First-principles data

SevenNet-l3i5 (machine-learned potential) run on TiW₃Al₂C₂ (P3m1) finished: modulus of rigidity (Hill average) = 63.33 GPa, Hill Young's modulus EH = 170.1 GPa, stiffness matrix element C11 = 257.9 GPa, stiffness matrix element C12 = 126.5 GPa, stiffness matrix element C13 = 143.9 GPa, stiffness matrix element C33 = 283.7 GPa
EAM (force field) run on W₃Ni (Pm-3m) finished: modulus of rigidity (Hill average) = 44.98 GPa, Hill Young's modulus EH = 123.0 GPa, stiffness matrix element C11 = 177.0 GPa, stiffness matrix element C12 = 143.5 GPa, stiffness matrix element C44 = 84.83 GPa, νH = 0.367
PET-OMAD-S (machine-learned potential) run on CaCd₂As₂ (P-3m1) finished: modulus of rigidity (Hill average) = 29.59 GPa, Hill Young's modulus EH = 75.02 GPa, stiffness matrix element C11 = 107.3 GPa, stiffness matrix element C12 = 41.63 GPa, stiffness matrix element C13 = 29.77 GPa, stiffness matrix element C33 = 76.86 GPa
PBEsol run on O3-NaRhO₂, ε_biax = +2% in the (11-20) plane finished: modulus of rigidity (Hill average) = 63.54 GPa, Hill Young's modulus EH = 160.7 GPa, strain energy Es = 6.060 meV per atom, mean in-plane stress σ∥ (positive = tensile) = 4.596 GPa, νH = 0.265
PET-OMAD-S (machine-learned potential) run on CaPt₅ (P6/mmm) finished: modulus of rigidity (Hill average) = 85.09 GPa, Hill Young's modulus EH = 221.5 GPa, stiffness matrix element C11 = 272.8 GPa, stiffness matrix element C12 = 122.6 GPa, stiffness matrix element C13 = 128.5 GPa, stiffness matrix element C33 = 391.1 GPa
PBEsol run on NbN (I41md) finished: modulus of rigidity (Hill average) = 249.8 GPa, Hill Young's modulus EH = 601.7 GPa, stiffness matrix element C11 = 732.6 GPa, stiffness matrix element C12 = 158.6 GPa, stiffness matrix element C13 = 154.9 GPa; vs experimental value: NbN (phase not stated): shear modulus 156 GPa (isotropic average); NbN (ε, hexagonal, P63/mmc): Young's modulus 480 GPa
PBEsol run on B₂AsSb (P-4m2), ε_biax = +1.2% in the (001) plane finished: modulus of rigidity (Hill average) = 100.2 GPa, Hill Young's modulus EH = 231.2 GPa, stiffness matrix element C11 = 249.6 GPa, stiffness matrix element C12 = 18.64 GPa, stiffness matrix element C13 = 62.32 GPa
PBEsol run on SrGaSiH (P3m1), ε_biax = -2% in the (0001) plane finished: modulus of rigidity (Hill average) = 47.25 GPa, Hill Young's modulus EH = 113.6 GPa, stiffness matrix element C11 = 174.1 GPa, stiffness matrix element C12 = 49.00 GPa, stiffness matrix element C13 = 28.43 GPa, stiffness matrix element C33 = 71.68 GPa
PET-OMAD-S (machine-learned potential) run on In2S3 (Cc) finished: modulus of rigidity (Hill average) = 12.49 GPa, Hill Young's modulus EH = 31.36 GPa, νH = 0.256, longitudinal wave speed cL in a polycrystal = 2.993 km/s, transverse acoustic velocity vT in polycrystalline form = 1.715 km/s, Debye temperature (elastic) = 192.8 K
MACE-MPA-0 (machine-learned potential) run on K₃OI (Pm-3m) finished: modulus of rigidity (Hill average) = 11.04 GPa, Hill Young's modulus EH = 27.49 GPa, stiffness matrix element C11 = 31.15 GPa, stiffness matrix element C12 = 11.37 GPa, stiffness matrix element C44 = 11.89 GPa, νH = 0.245
PBEsol run on Be2C (Fm-3m), +1.6% biaxial strain in the (001) plane finished: modulus of rigidity (Hill average) = 221.1 GPa, Hill Young's modulus EH = 474.7 GPa, strain energy Es = 5.356 meV per atom, mean in-plane stress σ∥ (positive = tensile) = 9.030 GPa, νH = 0.074; vs experimental value: unstrained Be2C (Fm-3m): Poisson's ratio 0.1 (ceramic, 298 K, hot pressed, 92% dense, 90-96% pure); unstrained Be2C (cubic, Fm-3m): Young's modulus 343 GPa (293 K)
PET-OMat-S (machine-learned potential) run on WTiCSi (Pmm2) finished: modulus of rigidity (Hill average) = 74.38 GPa, Hill Young's modulus EH = 197.5 GPa, νH = 0.328, longitudinal wave speed cL in a polycrystal = 5.856 km/s, transverse acoustic velocity vT in polycrystalline form = 2.965 km/s, Debye temperature (elastic) = 417.2 K
PBEsol run on ordered Al₀.₅Ga₀.₅N (R-3m) finished: modulus of rigidity (Hill average) = 179.9 GPa, Hill Young's modulus EH = 435.0 GPa, stiffness matrix element C11 = 547.3 GPa, stiffness matrix element C12 = 121.8 GPa, stiffness matrix element C13 = 77.52 GPa
PBEsol run on BaHI (P4/nmm) finished: modulus of rigidity (Hill average) = 17.22 GPa, Hill Young's modulus EH = 43.24 GPa, stiffness matrix element C11 = 54.63 GPa, stiffness matrix element C12 = 22.59 GPa, stiffness matrix element C13 = 20.09 GPa
PBE run on rock-salt CaS finished: modulus of rigidity (Hill average) = 39.79 GPa, Hill Young's modulus EH = 96.99 GPa, stiffness matrix element C11 = 125.2 GPa, stiffness matrix element C12 = 23.61 GPa, stiffness matrix element C44 = 33.76 GPa
PBEsol run on GaBP₂ (R3m), uniaxial strain ε = +3% along [11-20] finished: modulus of rigidity (Hill average) = 77.51 GPa, Hill Young's modulus EH = 186.2 GPa, strain energy Es = 7.569 meV per atom, uniaxial stress (tension positive) = 5.189 GPa, νH = 0.201, longitudinal wave speed cL in a polycrystal = 7.462 km/s